Crystal, System, Method, Remark, s-channel spin population in the atom's projector augmented-wave sphere [electrons], np↑ − np↓ within the atomic PAW sphere [electrons]
non-crystalline InGaZnO4, "O atom (neighbours Ga at 1.82 Å (which has 4 O), Zn at 1.97 Å (4 O), In at 2.12 Å (5 O); 4.28 Å from the defect) at an O vacancy holding one H (charge 0; as H on metal; the missing O was bonded to 1 In, 2 Ga and 1 Zn; nearest metals Ga at 1.8 Å, Zn at 2.1 Å, In at 2.3 Å, Ga at 2.4 Å and In at 3.3 Å)", HSE06 on r²SCAN geometries, a learned potential made the glass; it may ionize in a larger cell; this form is never the stable one in HSE06, 0.007, 0.048